{"compound": "gaseous CH3N(CH3)CHCH2", "system": "10 Pa in 100 Pa of N2", "method": "unimolecular rate theory on ωB97M(2)//PBE0-D3(BJ)", "remark": "the same calculation in ωB97M-V missed its lab check on main-group rates; faster routes may be missing", "decadic logarithm of the maximum total rate coefficient for single-step unimolecular decomposition in s⁻¹ at 100 °C": -22.6, "decadic logarithm of the maximum total rate coefficient for single-step unimolecular decomposition in s⁻¹ at 200 °C": -13.9, "decadic logarithm of the maximum total rate coefficient for single-step unimolecular decomposition in s⁻¹ at 300 °C": -8.2, "decadic logarithm of the maximum total rate coefficient for single-step unimolecular decomposition in s⁻¹ at 400 °C": -4.2, "minimum possible temperature for the overall single-step unimolecular decomposition rate to reach 0.01 s⁻¹ [°C]": 470}
{"compound": "reaction MoBr4* + SiCl3* → MoBr3* + SiBrCl3* on Mo/Si-terminated tetragonal MoSi2(110)", "method": "rev-vdW-DF2", "remark": "close to its periodic image, so may depend on the cell's size; a much lower path may exist", "r(Mo···Br) of the scissile bond in the transition structure [Å]": 3.50, "length of the forming Br-Si bond in the transition state [Å]": 3.13, "absolute value of the transition-state imaginary frequency, frozen slab [cm^-1]": 39, "net Bader charge of the adsorbate at the transition state [e]": -1.35, "change in forward activation energy on including zero-point energy [eV]": 0.00}
{"compound": "gas-phase reaction Si(NMe2)2(OiPr)2 → Si(NMe2)2(OiPr) + OiPr", "method": "a collision-limit estimate on ωB97M(2)//PBE0-D3(BJ)", "remark": "not checked against measurements", "log10 of an upper bound on the high-pressure rate constant in s⁻¹ at 200 °C": -36.9, "log10 of an upper bound on the high-pressure rate constant in s⁻¹ at 300 °C": -26.8, "log10 of an upper bound on the high-pressure rate constant in s⁻¹ at 400 °C": -19.6}
{"compound": "the aqueous reaction Si(CH3)3(OSi(OH)3) + NH3 → Si(CH3)3(NH2) + Si(OH)4", "system": "undissociated molecules at 1 mol/L in pure water, no explicit solvent", "method": "ωB97M-V/SMD//B3LYP-D4", "remark": "checked against only a few measurements", "reaction Gibbs energy Δ_rG at 25 °C [kJ/mol]": 57.7, "reaction electronic energy [kJ/mol]": 66.4}
{"compound": "Cr3Si-type Mo3Pt", "system": "r2SCAN structure", "method": "r2SCAN + Boltzmann transport with a constant mean free path", "remark": "this method missed its lab check; the lattice has imaginary phonons at 295 K in one or more functionals; the bands' parts of the mean Hall coefficient nearly cancel, so unequal scattering could change even its sign", "apparent carrier conc. n_Hall at 295 K (from magnitude of avg. R_H) [×10²² cm⁻³]": 13.7, "Hall mobility μ_H at 295 K per nanometer of mean free path [cm²/(V s)]": 0.485}
{"compound": "clean m-HfO2(001)", "system": "etch step COF2(g) → COF (on 1 Hf and 1 O) + F (on 2 Hf) (COF2 breaking its C-F bond), 1.06 nm² cell", "method": "rev-vdW-DF2//r2SCAN+rVV10", "remark": "not checked against measurements; the surface is metastable, as it has a lower form", "adsorption energy before reaction (negative if bound) [eV]": -0.68, "reaction energy referenced to the separated reactants [eV]": -3.16}
{"compound": "α-Al2O3", "system": "N_O–H_i center, charge +1, spin 1/2, about C1 symmetry, nucleus: O with 4 Al at 1.86 to 1.99 Å, 2.74 Å from the atom with the most spin", "method": "HSE06 hybrid DFT", "a_iso(¹⁷O) [MHz]": -6.66, "uniaxial hyperfine constant b of the oxygen-17 nucleus (A∥ = a + 2b) [MHz]": -7.63, "¹⁷O C_Q [MHz]": 2.08, "η_EFG": 0.61, "net unpaired spin inside the atomic Voronoi polyhedron [electrons]": 0.042, "atomic s spin population ρ_s (PAW sphere) [electrons]": 0.001}
{"compound": "O vacancy filled by one H in amorphous In-Ga-Zn oxide, In:Ga:Zn atomic ratio 1:1:2", "system": "charge 0, with H bonded to Ga at 1.66 Å, Zn at 1.83 Å, In at 2.20 Å, and 2.65 Å from the nearest O", "method": "r2SCAN meta-GGA", "remark": "a learned potential made the glass", "Bader charge of H [e]": -0.49}
{"compound": "gas-phase dissociative electron attachment e⁻ + MoCl4(OtBu) → MoCl4 + OtBu⁻", "method": "B2GP-PLYP-D3(BJ)//ωB97X-D3(BJ)", "remark": "not checked against measurements", "thermochemical reaction threshold ΔE(0 K) [eV]": 1.00}
{"compound": "homoepitaxial Ag adatom on Ag(111) under 3% biaxial compressive strain", "method": "transition-state theory on PBEsol with r2SCAN+rVV10's prefactor", "remark": "not checked against measurements; only a scale, as the barrier is under 3 kT", "k_hop per path along the easiest direction (T = 25 °C) [s⁻¹]": 1.9e+11, "k_hop per path along the easiest direction (T = 100 °C) [s⁻¹]": 2.8e+11, "k_hop per path along the easiest direction (T = 250 °C) [s⁻¹]": 4.3e+11, "k_hop per path along the easiest direction (T = 400 °C) [s⁻¹]": 5.5e+11}
{"compound": "originally adsorbate-free NiSi(010) (space group setting Pnma, shortest cell edge b) after an uptake of 10.6 I atoms/nm²", "system": "reaction I(g) → I(surface), 1.13 nm² cell", "method": "rev-vdW-DF2//r2SCAN+rVV10", "remark": "not checked against measurements; a rebuilt layer, which a real surface needn't reach; the starting surface has a lower form", "mean reaction energy between zero coverage and this coverage [eV]": -2.13}
{"compound": "NH2-functionalized α-cristobalite SiO2(101) with 4.9 groups/nm²", "system": "reaction N-H* + Hf(NEtMe)4 → N-Hf(NEtMe)3* + HNEtMe (first ligand exchange), 1.63 nm² cell", "method": "rev-vdW-DF2//r2SCAN+rVV10", "remark": "r2SCAN+rVV10 missed its lab check on barriers; the surface is metastable, as it has a lower form", "energy barrier measured from the adsorbed state [eV]": 0.66, "transition state energy with respect to the isolated reactants [eV]": -0.18, "reverse barrier from the adsorbed products [eV]": 0.51, "overall barrier height, largest energy difference between any state and a later, higher one, counting desorption [eV]": 0.66}
{"compound": "Si-O bond cleavage in Si(OH)2F-OH by H3PO4 in aqueous solution", "system": "3 further explicit waters, etchant at 1 mol/L, associative path", "method": "LC-ωPBE-D3(BJ)/SMD//B3LYP-D4", "remark": "this method missed its lab check", "free energy of the pre-reaction complex with respect to the isolated reactants at 25 °C [kJ/mol]": 15.6, "Gibbs free energy of the first transition state (Si-O bond formation) relative to the separated reactants at 25 °C [kJ/mol]": 39.1, "relative free energy ΔG of the adduct IM1 at 25 °C (separated reactants taken as zero) [kJ/mol]": 24.9, "second-intermediate free energy referenced to the free reactants (adduct, 25 °C) [kJ/mol]": 33.5, "ΔG(TS3, Si–O cleavage) vs. separated reactants at 25 °C [kJ/mol]": 46.6, "ΔG of the product complex vs. separated reactants (25 °C) [kJ/mol]": 15.2}
{"compound": "clean Cu(111)", "system": "Cl atom (bonded to Mo, and to Cu of the surface; one of 2 alike) of intact adsorbed MoOCl4, coverage 1.14 per nm²", "method": "PBEsol ΔSCF on r2SCAN+rVV10 geometries", "remark": "its lab check passed, but had no case like this; at best metastable, as a reacted form is lower", "Cl 2p3/2 core-electron binding energy (CEBE) from E_F on a scale anchored to one measured line [eV]": 198.62}
{"compound": "interstitial Mg in organosilicate glass (SiCOH), CH3/Si = 1/3", "system": "charge +2, Fermi level at mid-gap, mean over cells' lowest sites", "method": "r2SCAN+rVV10 on r2SCAN geometries", "remark": "not checked against measurements; the glass is a bond-switching model", "solution energy with bulk magnesium as the reference state [eV]": 0.25, "solution energy relative to a free Mg atom [eV]": -1.56}
{"compound": "gaseous PF5", "system": "name: phosphorus pentafluoride", "method": "ωB97M-V//ωB97X-D3(BJ)", "F 2p contribution to the orbital from which the electron is removed in vertical ionisation [%]": 100, "rms radius of the hole orbital for vertical ionization [Å]": 1.7}
{"compound": "S solute at the Cu(111)∥bcc-Ta(110) CSL interface", "system": "one solute atom per 0.78 nm², matched at 14:10 surface cells, rotated by 10.2°, Ta strained by 3.1% and -2.7%", "method": "DFT (PBEsol)", "remark": "the same calculation in r2SCAN missed its lab check; an idealized interface, with no sites tried inside the Ta; the conductor would break within itself first", "Rice-Wang strengthening energy per solute atom (positive = strengthening, negative = embrittling), solute remaining on the Ta surface [eV]": -2.59}
{"compound": "Si(100)-(2×1) surface with every surface dimer terminated by one F per atom", "system": "etch step (*Ge)2SiF2 + HF(g) → (*Ge)SiF3 + *GeH (HF breaking the Si-Ge back bond; once the site has reacted with 1 F2; Ge in place of three of the site's Si neighbours), 1.18 nm² cell", "method": "r2SCAN+rVV10", "r(Si-F) at the TS, bond formed [Å]": 1.80, "r(Ge-H) at the TS, bond formed [Å]": 1.89, "F-H separation at the saddle point (bond broken in the reaction) [Å]": 1.10, "Si-Ge separation at the saddle point (bond broken in the reaction) [Å]": 2.86, "lower bound on the barrier's imaginary frequency along the reaction coordinate at the transition state [cm^-1]": 606}
{"compound": "amorphous-phase InGaZnO4", "system": "O atom (neighbours Ga at 1.87 Å (which has 4 O), In at 2.12 Å (4 O), In at 2.13 Å (5 O); 2.5 Å from the defect) at an O vacancy (charge +1; the missing O was bonded to 3 In and 1 Zn; nearest metals In at 1.8 Å, Zn at 1.9 Å, In at 2.5 Å, In at 2.6 Å and Ga at 3.5 Å)", "method": "r2SCAN meta-GGA", "remark": "a learned potential made the glass; this form is never the stable one in HSE06", "s contribution to the local spin moment in the PAW sphere [electrons]": 0.006, "l = 1 projected spin population in the atom's PAW augmentation sphere [electrons]": 0.066}
{"compound": "an O vacancy with added Se near the interface of amorphous Al2O3 on amorphous InGaZnO4", "system": "0.6 Å into the amorphous Al2O3 from interface 1", "method": "HISS", "remark": "one site in one model; a lower structure may be missing; the passivant doesn't stay bonded at the defect; includes a wider rearrangement of the stack; its depth differs with its charge; not checked against measurements", "binding energy E_b referenced to an isolated Se atom, positive for a bound state, for the Fermi level at the valence band maximum of amorphous InGaZnO4 [eV]": 4.14, "binding energy of Se relative to a free Se atom (positive if bound), Fermi level at midgap of amorphous InGaZnO4 [eV]": 0.59}
{"compound": "gas-phase reaction Sn(dmp)2 → Sn(dmp) + dmp", "system": "dmp: 3-dimethylaminopropyl", "method": "CCSD(T)//PBE0-D3(BJ)", "remark": "not checked against measurements", "bond dissociation enthalpy at 298 K [kJ/mol]": 268.3}
{"compound": "gas-phase dissociative electron attachment e⁻ + BH(NEt2) → BH + NEt2⁻", "method": "B2GP-PLYP-D3(BJ)//ωB97X-D3(BJ)", "remark": "not checked against measurements", "thermochemical reaction threshold ΔE(0 K) [eV]": 4.03}
{"compound": "amorphous In-Ga mixed oxide with a molar In-to-Ga ratio of 1:2", "system": "O atom (bonded to 3 Ga; 2.29 Å from the defect) at an O vacancy holding two H (charge +2; as one H on metal and a hydroxyl; the missing O was bonded to 4 Ga; nearest metals Ga at 1.8 Å, Ga at 2.0 Å, Ga at 2.2 Å, Ga at 2.2 Å and Ga at 3.3 Å)", "method": "r2SCAN meta-GGA", "remark": "not checked against measurements; a learned potential made the glass; without the cell's charged background, about 0.2 eV higher per unit of positive charge; with the core hole its sign may differ", "O 1s BE shift (initial state only) vs. mean O BE of the defect-free film [eV]": 0.50, "initial-state oxygen 1s core-electron binding energy minus that of the same atom without the defect [eV]": 0.67}
{"compound": "Kr + Kr system (two neutral atoms in free space)", "system": "lowest electronic state found, spin-unrestricted", "method": "scalar-relativistic r2SCAN", "⟨S²⟩(R = 0.3 Å)": 0.00, "⟨S²⟩(R = 0.35 Å)": 0.00, "⟨S²⟩(R = 0.4 Å)": 0.68, "⟨S²⟩(R = 0.45 Å)": 0.00, "⟨S²⟩(R = 0.5 Å)": 0.00, "⟨S²⟩(R = 0.6 Å)": 2.00}
{"compound": "Mg_Ga + H near the interface of amorphous Al2O3 on amorphous InGa3Zn2O8", "system": "2.3 Å into the amorphous InGa3Zn2O8 from interface 1", "method": "r2SCAN meta-GGA", "remark": "one site in one model; not checked against measurements", "binding energy E_b referenced to an isolated H atom, positive for a bound state, for the Fermi level at the valence band maximum of amorphous InGa3Zn2O8 [eV]": 5.14, "binding energy of H relative to a free H atom (positive if bound), Fermi level at midgap of amorphous InGa3Zn2O8 [eV]": 4.28, "E_b(H) at E_F = E_C of a-InGa3Zn2O8 (vs. free H atom, E_b > 0 means bound) [eV]": 3.43}
{"compound": "clean Mo(110)", "system": "surface Mo atom (bonded to 10 Mo, and to 2 C of the adsorbate; level with the adsorbate-free surface's top heavy atom; one of 2 alike) beside intact adsorbed 3-hexyne, coverage 0.89 per nm²", "method": "PBEsol ΔSCF on r2SCAN+rVV10 geometries", "remark": "its lab check passed, but had no case like this", "Mo 3d5/2 core-electron binding energy (CEBE) from E_F on a scale anchored to one measured line [eV]": 227.84, "ΔBE(Mo 3d5/2) vs. the substrate peak [eV]": -0.06}
{"compound": "Al3V", "space_group": "I4/mmm", "system": "D022 structure", "method": "RPBE", "remark": "not checked against measurements", "Schottky disorder energy per formula unit, well-separated vacancies [eV]": 6.07, "formation energy of a well-separated antisite pair [eV]": 3.02, "E_FP(Al) for a non-interacting vacancy and interstitial [eV]": 6.33, "E_FP(V) for a non-interacting vacancy and interstitial [eV]": 5.93}
{"compound": "diamond-cubic Ge", "space_group": "Fd-3m", "system": "interstitial Au, charge +1, no free-carrier scattering, 1e20 defects/cm³", "method": "PBEsol (partly with r2SCAN force constants) + T-matrix and Boltzmann transport", "remark": "the same calculation in r2SCAN missed its lab check on dopants that give free carriers; the host's gap nearly or wholly closes in this functional; rough, as an atom is too loosely held to be harmonic; sensitive to a small gap between the defect's levels", "phonon thermal conductivity at 300 K including only the defect's force-constant perturbation and not its mass [W m⁻¹ K⁻¹]": 28.2}
{"compound": "CH2C(O)NC* → CHC(O)NC* + H* on Ru(10-15)", "method": "harmonic transition-state theory on optB88-vdW//rev-vdW-DF2", "remark": "the same calculation in rev-vdW-DF2 missed its lab check on barriers", "200 °C forward rate constant, log10(k/s⁻¹)": 4.6, "300 °C forward rate constant, log10(k/s⁻¹)": 6.0, "400 °C forward rate constant, log10(k/s⁻¹)": 7.0, "lg(k_rev/s⁻¹) at 300 °C, site-normalised, unit coverages": 7.4}
{"compound": "β-Si3N4", "space_group": "P63/m", "system": "H on N's site, 2c (on the threefold axis) N site, charge +2, no free-carrier scattering, 1e20 defects/cm³", "method": "PBEsol (partly with r2SCAN force constants) + T-matrix and Boltzmann transport", "remark": "the same calculation in r2SCAN missed its lab check on dopants that give free carriers; the defect's scattering is probably a little low; this method makes the pure crystal's conductivity far too high; rough, as a distortion around the defect is nearly unstable", "phonon thermal conductivity normal to the c-axis at 300 K [W m⁻¹ K⁻¹]": 58.2, "c-axis lattice thermal conductivity κ_L at 300 K [W m⁻¹ K⁻¹]": 123}
{"compound": "RuCp2 adsorbed on bare Ir(111)", "system": "coverage 0.98 per nm², intact", "method": "vdW-DF2", "remark": "partly dissociated, with a bond stretched by over 18%; at best metastable, as a reacted form is lower in r2SCAN+rVV10", "shortest adsorbate–surface Ru–Ir distance [Å]": 2.66}
{"compound": "bare AlN(10-10) facet", "system": "reaction HfCl4 → HfCl3* + Cl* (dissociative adsorption), 0.93 nm² cell", "method": "r2SCAN+rVV10", "ZPE correction to the adsorption energy of the unreacted adsorbed state [eV]": 0.03}